DFT results

r²SCAN+U run on 4H-BaSrMn2O6(10-11) surface finished: surface energy = 1.11 J/m²
r²SCAN run on MnFe2Co3 (space group P-3m1), (11-20) surface finished: surface energy = 2.72 J/m²